Computed values

* ScAsO4 (space group P2/c): PBEsol ΔE$_{f}$ -2.27 eV per atom
* TiWMoSi$_{6}$ (space group Fmm2): r²SCAN+SOC ΔE$_{f}$ -0.38 eV per atom
* Pb2GeSi7 (space group R3m): PBEsol+SOC (remark: doubtful: it includes the strain energy of another functional's geometry) ΔE$_{f}$ 0.27 eV per atom
* LaSb$_{2}$O$_{4}$I (space group P4/mmm): MACE-MPA-0 (machine-learned potential) ΔE$_{f}$ -2.00 eV per atom
* LaRu2GeAs (space group I4mm): r²SCAN ΔE$_{f}$ -0.83 eV per atom
* TiMoNiAu (space group P4mm): LDA ΔE$_{f}$ -0.16 eV per atom
* LuZr3N4 (space group Cmmm): PBEsol ΔE$_{f}$ -1.95 eV per atom
* MoCu$_{3}$Al$_{2}$ (space group P4/mmm): PBEsol ΔE$_{f}$ -0.07 eV per atom
* FeNi$_{2}$Se$_{4}$ (space group C2/m): SevenNet-0 (machine-learned potential) ΔE$_{f}$ -0.28 eV per atom
* GaAl$_{6}$P$_{4}$As$_{3}$ (space group R3m): LDA ΔE$_{f}$ -0.51 eV per atom
* YPdAlSi$_{2}$ (space group I$\bar{4}$m2): r²SCAN+rVV10 ΔE$_{f}$ -0.77 eV per atom
* ZrSn2SSe5 (space group P3m1): LDA (remark: doubtful: it includes the strain energy of another functional's geometry) ΔE$_{f}$ -0.72 eV per atom
* Cd1 Hg1 Mn2 Te4 (space group P3m1): HSE06 (remark: not the ground state) ΔE$_{f}$ -0.57 eV per atom
* FeNi$_{3}$Al$_{4}$ (space group P4/mmm): HSE06 ΔE$_{f}$ -0.51 eV per atom
* NbMnRuIr (space group F$\bar{4}$3m): LAK (remark: doubtful: it includes the strain energy of another functional's geometry) ΔE$_{f}$ -0.57 eV per atom
* B2AsSb (space group R3m): HSE06 (remark: doubtful: it includes the strain energy of another functional's geometry) ΔE$_{f}$ 0.17 eV per atom
* KNaSnF$_{6}$ (space group P312): HSE06 ΔE$_{f}$ -2.83 eV per atom
* NiPt$_{5}$Fe$_{2}$ (space group I4/mmm): PET-OMat-S (machine-learned potential) ΔE$_{f}$ -0.21 eV per atom
* SrAg2S2 (space group P-3m1): vdW-DF3-opt1 ΔE$_{f}$ -1.01 eV per atom
* KNaGe2H6 (space group Pm): PBEsol+D3(BJ) (remark: doubtful: it includes the strain energy of another functional's geometry) ΔE$_{f}$ -0.10 eV per atom
* TaNb$_{3}$Au$_{2}$ (space group Amm2): MS-PBEl ΔE$_{f}$ -0.19 eV per atom
* MgYZn$_{2}$Pb (space group I$\bar{4}$m2): r²SCAN-L ΔE$_{f}$ -0.23 eV per atom
* ZrVSn (space group P4/nmm): PET-OMAD-S (machine-learned potential) ΔE$_{f}$ -0.34 eV per atom
* SrAgZnGe$_{2}$ (space group I$\bar{4}$m2): HSE06 ΔE$_{f}$ -0.38 eV per atom